| crystal | theory | theoretical band gap Eg [eV] |
|---|---|---|
| O1-NiO2 | DFT (r2SCAN) | 1.2 |